Calculated properties

aluminum replacing hafnium paired with a vacancy of oxygen at the 180-degree domain wall on (010) in polar orthorhombic (Pca21) Hf₀.₅Zr₀.₅O₂, with the tetragonal pattern kept and the polar layers in register, cations ordered in planes that alternate along c, charge +1, defect at (0, 0, 0) and (0.25, -0.25, 0.25) of the non-polar parent's cell, 3-fold O site, one defect per 53 Å² of wall
functional: HSE06 on r2SCAN+rVV10 geometries
remark: not checked against measurements; the defect partly reverses its neighbours; uncorrected for its images' field, which can attract the wall
unsigned energy difference of the defect between the two domains: 0.571 eV

lanthanum replacing hafnium paired with a vacancy of oxygen at the 180-degree domain wall on (100) in polar orthorhombic (Pca21) HfO₂, with the tetragonal pattern kept and the polar layers in register, charge +1, defect at (0, 0, 0) and (0.25, -0.25, -0.25) of the non-polar parent's cell, 3-fold O site, one defect per 51 Å² of wall
functional: HSE06 on r2SCAN+rVV10 geometries
remark: not checked against measurements; uncorrected for its images' field, which can attract the wall
unsigned energy difference of the defect between the two domains: 0.748 eV

aluminum replacing hafnium paired with a vacancy of oxygen at the 180-degree domain wall on (100) in polar orthorhombic (Pca21) HfO₂, with the tetragonal pattern reversed and the polar layers in register, charge +1, defect at (0, 0, 0) and (0.25, -0.25, -0.25) of the non-polar parent's cell, 3-fold O site, one defect per 51 Å² of wall
functional: r2SCAN+rVV10
remark: not checked against measurements; the defect partly reverses its neighbours; the defect changes its form as the wall passes; uncorrected for its images' field, which can attract the wall
unsigned energy difference of the defect between the two domains: 0.648 eV

yttrium replacing hafnium paired with a vacancy of oxygen at the 180-degree domain wall on (100) in polar orthorhombic (Pca21) HfO₂, with the tetragonal pattern kept and the polar layers in register, charge +1, defect at (0, 0, 0) and (0.25, -0.25, 0.25) of the non-polar parent's cell, 3-fold O site, one defect per 51 Å² of wall
functional: r2SCAN on r2SCAN+rVV10 geometries
remark: not checked against measurements; the defect changes its form as the wall passes; uncorrected for its images' field, which can attract the wall
unsigned energy difference of the defect between the two domains: 0.117 eV

a vacancy of O at the 180° domain wall on (010) in polar orthorhombic (Pca21) HfO2, with the tetragonal pattern kept and the polar layers in register, at -1% biaxial strain across the polar axis, charge +2, defect at (0.25, 0.75, 0.25) of the non-polar parent's cell, 3-fold O site, one defect per 53 Å² of wall
functional: r2SCAN+rVV10
remark: not checked against measurements; uncorrected for its images' field, which can attract the wall
unsigned energy difference of the defect between the two domains: 0.021 eV